compound	case	method	remark	result
sphalerite ZnTe	P-on-Zn substitution (P_Zn)	hybrid DFT (HSE06)	-	highest stable defect charge state 1 e; lower limit of the stable charge states -3 e
amorphous HfO2 bearing 6.7 OH groups per square nanometer	O atom (bonded to C, and to Hf of the surface) of intact adsorbed tBuCOOH, coverage 0.84 × 10¹⁴ cm⁻²	HSE06 ΔSCF on r2SCAN+rVV10 geometries	not checked against measurements; one small patch, and a learned potential made the glass; at best metastable, as a reacted form is lower	core-level O 1s binding-energy shift (relative to O bonded to C in gaseous tBuCOOH) -0.75 eV
amorphous 10:1:1 indium-gallium-zinc oxide	O atom (bonded to 4 In; 3.87 Å from the defect) at an O vacancy (charge 0; the missing O was bonded to 2 In and 1 Ga; nearest metals In at 1.7 Å, In at 1.8 Å, Ga at 2.2 Å, In at 3.6 Å and Zn at 3.8 Å)	DFT (r2SCAN)	not checked against measurements; a learned potential made the glass; it may ionize in a larger cell; with the core hole its sign may differ	O 1s XPS binding energy shift (initial-state approximation) referenced to the mean of all O sites in the defect-free film 0.34 eV; defect-induced initial-state shift in the O 1s binding energy of the same atom 0.09 eV
adsorbate-free Mo(110) paired with AlN(0001) bearing one NH2 or NH3 on each surface Al atom in a 3:1 ratio	initial uptake of MoCl5 after the inhibitor pyridine (100 Pa; a layer with a one-molecule gap in each cell wherever it stays), precursor partial pressure 10 Pa	transition-state theory on optB88-vdW//r2SCAN+rVV10 (no better than guessing on published processes)	r2SCAN+rVV10 missed its lab check on sticking probabilities; first steps on ideal surfaces, not a film's selectivity; this approach missed its lab check on selectivity; uptake on AlN may be too low; uptake on Mo(110) may be too high	base-10 logarithm of the uptake rate on Mo(110) relative to AlN at 250 °C 2.9; base-10 logarithm of the uptake rate on Mo(110) relative to AlN at 400 °C 3.3